Simulation summary

CoNiP in P4/nmm, no. 129, -3% isotropic strain within the (100) plane; r2SCAN; mean in-plane stress, positive in tension -13.54 GPa